LaZn3Al in I4mm by r²SCAN+rVV10 -> formation energy -0.42 eV atom⁻¹
Sr4ZnTl in P4/mmm by HSE06 -> compression modulus 18 GPa
Ir2NiGa in P4/mmm by HSE06 -> θD^el 354.6 K
BaAu2SnSe4 in I222 by r2SCAN (remark: without LO-TO splitting) -> highest optical phonon frequency at Γ 231 1/cm
NbPt2Al in P4/mmm by HSE06 -> θD^el 340.3 K
SiGe3C6 in Cm by r2SCAN -> directionally averaged hole effective mass (harmonic mean) 0.275 mₑ, largest normal-mode wavenumber at the simulation cell's Brillouin-zone center 936.9 1/cm
MgLa2SnO6 in R-3, +0.8% uniaxial strain along [0001] by r2SCAN -> εs 54.5 [experimental value: unstrained LaMg0.5Sn0.5O3 (alloy, P21/c): static permittivity = 20 (ceramic, microwave frequency)]
NbRu5 in P-62m by HSE06 -> compression modulus 316 GPa